Computed values

compound  space group  system  theory  remark  result  experiment
Ga2SeS  R3m  -  PET-OMat-S+D3(BJ) (machine-learned potential)  -  atomic volume 23.0 Å³ per atom  -
Mg₂ZnHg₉S₆Te₆  Cm, #8  -  r2SCAN  -  E_f -0.38 eV/atom  -
Sc₄AgMg₂In  R3̄m, #166  -  PBEsol  -  DOS within ~0.2 eV of EF 0.976 states/eV per atom  -
Nb3S2Te4  P3m1  at 4.5 GPa  MS2  -  DOS within ~0.2 eV of EF 0.992 states/eV per atom  -
HfTa₂CrC₄  C2/m, #12  -  SOGGA  -  magnetic moment per atom 0.26 Bohr magnetons per atom  -
Hf2PdNi3Al2  P3m1  -  PBEsol  -  atomic volume 14.7 Å³ per atom  -
TiNbO₄  I4̄m2, #119  -  PBEsol  -  atomic volume 12.1 Å³ per atom  -
Ti₂TaV₃C₄  P3̄m1, #164  at p = 16 GPa  r²SCAN+rVV10  -  magnetic moment per atom 0.22 Bohr magnetons per atom  -
foordite (tin niobate)  -  -3.6% uniaxial strain parallel to [100]  HSE06  -  computed Eg^dir 2.575 eV  -
Ru2CoNiAl4  I-4m2  -  SevenNet-0 (machine-learned potential)  -  E_f -0.70 eV/atom  -
pyrite platinum pernitride  -  +0.5% uniaxial strain parallel to [001]  HSE06  doubtful  mh* (harmonic average over directions) 0.283 mₑ  -
Cd₂InVAs₄  I4̄, #82  -  TM  doubtful: it includes the strain energy of another functional's geometry  E_f 0.06 eV/atom  -
Zn2TiO4  P4122  -  r2SCAN  -  E_f -2.39 eV/atom  formation enthalpy = -1649.8 kJ/mol (tetragonal, 298 K)
AgMgPS₂O₂  C2, #5  -  MACE-MPA-0 (machine-learned potential)  -  softest optical mode frequency at q = 0 (negative if unstable) 52.38 cm-1  -
C₁₄H₁₀Bi₄  P1̄, #2  -  rVV10  doubtful: the k-mesh, or the interpolation on it, may be too coarse  G_Hill 8.49 GPa; Young's modulus (Voigt–Reuss–Hill average) 22.12 GPa  -
Pb3STeSe  C2/m  +2.4% biaxial strain in the (100) plane  HSE06  -  longest center-to-vertex distance in the Pb coordination polyhedron 3.289 Å; strain along the (100) plane normal -2.424 %  -
SrAu₃Al₂  P6/mmm, #191  -  SevenNet-0 (machine-learned potential)  -  softest optical mode frequency at q = 0 (negative if unstable) 22.57 cm-1  -
SiO2  P21/c  -1.5% biaxial strain in the (100) plane  r2SCAN  -  mh* (harmonic average over directions) 2.557 mₑ; E(ε) − E(0) 0.695 meV per atom; direction-averaged in-plane stress σip (positive for tension) -0.614 GPa  -
TaAsS  P4/nmm, #129  -  HSE06  doubtful: it includes the strain energy of another functional's geometry  E_f -0.29 eV/atom  -
YGa₃B₄O₁₂  R32, #155  at p = 16 GPa  GW (G₀W₀@r²SCAN)  -  computed Eg^dir 8.094 eV  -
AcCd₂BiO₆  R3, #146  -3.6% biaxial strain in (0001), no Poisson relaxation  HSEsol  -  computed Eg^dir 2.516 eV  -
ZnCo₂Cr₂O₈  P2₁, #4  -  PBE+U  -  E_f -1.58 eV/atom  -
Fe₈Li₃ZnGe₄  I4/mmm, #139  -  MACE-MPA-0 (machine-learned potential)  without LO-TO splitting  highest-frequency Γ mode without LO–TO splitting 461 cm-1  -
Ca₂PbBr₆  P3̄1m, #162  -  rev-vdW-DF2  -  bulk modulus K 15 GPa  -
MnAl₂  P4/mmm, #123  -  r2SCAN  -  magnetic moment per atom 0.62 Bohr magnetons per atom  -
Nd₂InGa  P4/mmm, #123  in the unit cell of La₂InGa  r2SCAN  -  computed band-gap energy 0.00 eV  -
Mg₃Sc₂Co₂  C2/m, #12  -0.8% uniaxial strain parallel to [001]  r2SCAN  -  DOS within ~0.2 eV of EF 0.595 states/eV per atom; E(ε) − E(0) 0.189 meV per atom; longitudinal stress in uniaxial tension (+) or compression (−) -0.424 GPa  -
UPt2Sn  P63/mmc  +2.4% biaxial strain in the (0001) plane, other dimensions held  PET-OMat-S (machine-learned potential)  doubtful: it relaxed to a cell whose proportions differ from the given one's by over 8%  E(ε) − E(0) 20.18 meV per atom; direction-averaged in-plane stress σip (positive for tension) 5.368 GPa  -
Ca₂AuO₂Cl  R3̄m, #166  (0001) biaxial strain, ε = -1%  rSCAN  -  E(ε) − E(0) 1.578 meV per atom; direction-averaged in-plane stress σip (positive for tension) -1.274 GPa  -
FeNi₄PdSb  P4/mmm, #123  -  r2SCAN  -  volumetric mass density 9.023 g cm⁻³; average distance from each atom to its closest neighbor 2.551 Å; cell parameter a 3.664 Å; c lattice constant 7.114 Å; mean distance d_avg of the 10 nearest atoms from the Ni site 2.569 Å  -
Ti3PtSi4  Pm  +0.75% uniaxial strain along [001]  r2SCAN  -  cell parameter a 4.912 Å; cell parameter along the b axis 3.702 Å; c lattice constant 6.508 Å; volumetric mass density 6.329 g cm⁻³; average distance from each atom to its closest neighbor 2.463 Å; minimum first-shell coordination distance d_min of Si 2.419 Å  -
Li₂MgSnS₄  Pc, #7  -  MACE-MPA-0 (machine-learned potential)  -  bulk modulus K 34 GPa  -